compound  space group  system  functional  remark  result  experiment
unsupported (110) nanosheet comprising 8 cationic layers of orthorhombic Pca21-ZrO2  -  polar c axis, coverage of 3 HF per 37 Å² on each face  r2SCAN on r2SCAN+rVV10 geometries  not checked against measurements  E_surf (mean of both faces, relative to the crystal and free HF at 0 K) -1.07 J/m²; energy measured from the monoclinic (P21/c) bulk and a reservoir of free HF at 0 K -260.3 meV per cation; parent-crystal ΔE vs. bulk monoclinic (P21/c) 50.0 meV per cation; total-energy change on adsorption per HF added to the pristine slab (negative if stabilizing) -2.106 eV  -
a free-standing (100) film of 5 cation layers cut from antipolar orthorhombic (Pbca) HfO2  -  indexed on a 10.0 × 5.2 × 5.0 Å cell, bare  HSE06 on r2SCAN+rVV10 geometries  not checked against measurements  E_surf (mean of both faces) 2.00 J/m²; energy above the bulk monoclinic (P21/c) polymorph 714.2 meV per cation; parent-crystal ΔE vs. bulk monoclinic (P21/c) 57.8 meV per cation; abs(E_vac(top face) − E_vac(bottom face)) 0.26 eV  -
free-standing slab model of the anatase (I41/amd) TiO2 (001) surface containing 10 cation layers  -  zero adsorbate coverage  PBEsol on r2SCAN+rVV10 geometries  not checked against measurements  E_surf (mean of both faces) 1.10 J/m²; abs(E_vac(top face) − E_vac(bottom face)) 0.01 eV  -
a free-standing (110) film of 8 cation layers cut from polar orthorhombic (Pca21) Hf0.5Zr0.5O2  -  polar axis c, Hf and Zr in alternate planes, with 3 H2O taken up on each face per 37 Å² cell  r2SCAN on r2SCAN+rVV10 geometries  the same calculation in r2SCAN+rVV10 missed its lab check  E_surf (mean of both faces, relative to the crystal and free H2O at 0 K) -0.37 J/m²; total-energy change on adsorption per H2O added to the pristine slab (negative if stabilizing) -1.602 eV  -
Cu  Fm-3m, #225  (100) surface plane, unreconstructed surface  PBEsol  not checked against measurements  E_surf 1.79 J/m²  surface energy 1.7 J/m² (single crystal, (100) face, 300 K)
HfSi  Pnma, #62  (011) surface plane, outer planes as cut: Si2/Si2/Hf2/Hf2 at depths of 0.0/0.7/1.5/2.2 Å, axes: 6.9 × 3.8 × 5.2 Å  rev-vdW-DF2  not checked against measurements  E_surf (at mid-range chemical potentials) 2.18 J/m²; E_surf (Si-poor limit) 2.47 J/m²; E_surf (Si-rich limit) 1.89 J/m²  -
Ir  Fm-3m, #225  (335) surface plane, stepped surface with (111) terraces, unreconstructed  RPBE on rescaled PBEsol geometries  not checked against measurements  E_surf 2.38 J/m²  -
8-cation-layer α-Al2O3(0001) slab (corundum, R-3c) in vacuum  -  indexing cell 4.8 Å × 4.8 Å × 13.0 Å, O-to-NH substitution density of 1 per 20 Å² per side  one-shot HSE06 on r2SCAN+rVV10 orbitals and geometries  not checked against measurements  E_surf (mean of both faces, relative to the crystal and free NH3 and H2O at 0 K) 2.97 J/m²; energy relative to the bulk α (corundum, R-3c) phase and free NH3 and H2O at 0 K 452.7 meV per cation; reaction energy ΔE per replacement of O with NH on the pristine film, consuming NH3 and releasing H2O (negative if favourable) 1.494 eV  -